DFT results

| Formula | Space group | System | Functional | Remark | Result |
|---|---|---|---|---|---|
| AuAl2 | Fm-3m | dissolved Sb, rich limits set by the pure elements or spontaneous vacancies, ignoring other compounds | RPBE on r2SCAN geometries | the same calculation in r2SCAN missed its lab check | Q (V_Al mechanism, equilibrium, Au-rich, from the most stable site) 1.28 eV; Q (V_Al mechanism, equilibrium, Al-rich, from the most stable site) 2.38 eV |
| Al<sub>3</sub>Ni<sub>2</sub> | #164 | Nb dissolved, rich limits from the elemental reference phases or the onset of spontaneous vacancy formation, neglecting secondary compound phases | RPBE on r2SCAN geometries | the same calculation in r2SCAN missed its lab check; this route is in doubt | Q (V_Al mechanism, equilibrium, Ni-rich, from the most stable site) 2.28 eV; Q (V_Al mechanism, equilibrium, Al-rich, from the most stable site) 3.27 eV |